DFT results

MACE-MPA-0 (machine-learned potential) run on Ti5ZnAl4 (P4/mmm), neutral Zn monovacancy, 40-atom supercell, referenced to the pure elements finished: energy of formation = 2.13 eV
GAM run on TiMo2NbS8 (Imm2), neutral Mo monovacancy, 24-atom supercell, referenced to the pure elements (remark: doubtful: it includes the strain energy of another functional's geometry) finished: energy of formation = 4.71 eV
PBEsol run on UGeTe (I4/mmm), neutral Te vacancy, 30-atom cell, from the pure elements finished: energy of formation = 3.36 eV
r2SCAN run on Mg3ZrPt2 (Pmc21), neutral Mg monovacancy (next to 6 Mg, 4 Pt and 2 Zr), 24-atom supercell, referenced to the pure elements finished: energy of formation = 1.56 eV
r2SCAN run on Ca2Zn4GeSi3 (P-4m2), neutral Zn monovacancy (site 1 of 3), 30-atom supercell, referenced to the pure elements finished: energy of formation = 1.16 eV
MACE-MPA-0 (machine-learned potential) run on HfTaS2Te2 (P3m1), neutral Ta-on-Te antisite (next to 3 Ta), 24-atom supercell, referenced to the pure elements (remark: doubtful: it includes the strain energy of another functional's geometry) finished: energy of formation = 3.20 eV
r2SCAN run on La2MnIr3 (R-3m), neutral Ir monovacancy, 24-atom supercell, referenced to the pure elements finished: energy of formation = 2.31 eV
r²SCAN+SOC run on Mo2Ir5Pt (Amm2), neutral Mo monovacancy (site 1 of 2), 32-atom supercell, referenced to the pure elements finished: energy of formation = 1.88 eV
HSE06 run on Fr2Tl3I5 (C2/m), neutral Tl monovacancy (5-fold site), 30-atom supercell, referenced to the pure elements (remark: doubtful: it includes the strain energy of another functional's geometry) finished: energy of formation = 2.17 eV
PBEsol run on Cd3B2O6 (P-1), neutral Cd monovacancy (site 3 of 3), 44-atom supercell, referenced to the pure elements (remark: doubtful: the cell isn't fully relaxed) finished: energy of formation = 4.65 eV
PET-OMat-S (machine-learned potential) run on Ca2Ir4ZnGa3 (P-4m2), neutral Zn-on-Ca antisite, 30-atom supercell, referenced to the pure elements finished: energy of formation = 2.62 eV
WC run on Pt5AlSn (P4/mmm), neutral Sn-on-Pt antisite (11-fold site), 28-atom supercell, referenced to the pure elements (remark: doubtful: it includes the strain energy of another functional's geometry) finished: energy of formation = -0.04 eV
AM05 run on ZrSi3O8 (Cmmm), neutral O monovacancy (next to 3 Si), 24-atom supercell, referenced to the pure elements finished: energy of formation = 5.98 eV
r2SCAN run on Zn8S4Se3Te (Pmm2), neutral Se monovacancy (site 1 of 2), 32-atom supercell, referenced to the pure elements finished: energy of formation = 3.68 eV
r²SCAN+SOC run on La7Ir3 (P63mc), neutral La vacancy (site 3 of 3), 40-atom cell, La-rich (remark: doubtful: it includes the strain energy of another functional's geometry) finished: energy of formation = 1.99 eV
PBEsol run on Y3CuO (Cmcm), neutral Cu monovacancy, 30-atom supercell, referenced to the pure elements finished: energy of formation = 1.17 eV
PBEsol run on In4NAs3 (Amm2), neutral As vacancy (site 2 of 2), 32-atom cell, from the pure elements finished: energy of formation = 0.89 eV
SOGGA11 run on Ta5Mo4Fe (P4/mmm), neutral Ta monovacancy (site 1 of 3), 40-atom supercell, referenced to the pure elements (remark: doubtful: it includes the strain energy of another functional's geometry) finished: energy of formation = 4.09 eV
OFR2 run on LaRh6Si3Sb (P-6m2), neutral Rh vacancy (4-fold site), 33-atom cell, from the pure elements (remark: doubtful: it includes the strain energy of another functional's geometry) finished: energy of formation = 1.11 eV
HSE06 run on In4Al4As3Sb5 (Cm), neutral As-on-Al antisite (next to 1 As and 3 Sb), 32-atom supercell, referenced to the pure elements (remark: doubtful: it includes the strain energy of another functional's geometry) finished: energy of formation = 1.97 eV
HSE06 run on Mg2RuCoSb2 (C2/c), neutral Ru-on-Sb antisite, 24-atom supercell, referenced to the pure elements (remark: doubtful: it includes the strain energy of another functional's geometry) finished: energy of formation = 1.57 eV
PBEsol run on europium stannate pyrochlore, neutral Eu monovacancy, 44-atom supercell, referenced to the pure elements finished: energy of formation = 11.00 eV
r²SCAN+rVV10 run on Zn2Cr3GaSe8 (R-3m), neutral Se monovacancy (next to 2 Cr, 1 Ga and 1 Zn), 28-atom supercell, referenced to the pure elements (remark: not the ground state; doubtful: it includes the strain energy of another functional's geometry) finished: energy of formation = 3.19 eV
HSE06 run on MnZn2WO6 (R3), neutral Mn-on-Zn antisite (6-fold site), 40-atom supercell, referenced to the pure elements (remark: not the ground state) finished: energy of formation = -1.05 eV
MACE-MPA-0 (machine-learned potential) run on B4PAs2Sb (R3m), neutral Sb-on-P antisite, 32-atom supercell, referenced to the pure elements finished: energy of formation = 1.67 eV
HSE06 run on K4AuCuAs2 (C2/m), neutral Cu interstitial, 32-atom cell, from the pure elements (remark: doubtful: it includes the strain energy of another functional's geometry) finished: energy of formation = 2.25 eV
PET-OMat-S (machine-learned potential) run on TaWMo2N4 (C2), neutral Mo monovacancy (site 2 of 2), 24-atom supercell, referenced to the pure elements finished: energy of formation = -0.72 eV
r2SCAN run on Ba2Lu2O5 (Ima2), neutral interstitial Li atom, 36-atom supercell, referenced to the pure elements (remark: doubtful) finished: energy of formation = 0.95 eV
optB88-vdW run on YSc2InN (P4/mmm), neutral In vacancy, 30-atom cell, from the pure elements (remark: doubtful: it includes the strain energy of another functional's geometry) finished: energy of formation = 3.80 eV
r²SCAN+SOC run on La2Rh3Ge (R-3m), neutral La vacancy, 24-atom cell, from the pure elements (remark: doubtful: it includes the strain energy of another functional's geometry) finished: energy of formation = 1.47 eV
MS1 run on SrCaBi6 (P4/mmm), neutral Ca vacancy, 32-atom cell, from the pure elements (remark: doubtful: it includes the strain energy of another functional's geometry) finished: energy of formation = 2.03 eV
SevenNet-l3i5 (machine-learned potential) run on Bi5S8 (F-43m), neutral Bi interstitial, 26-atom cell, Bi-rich finished: energy of formation = -1.07 eV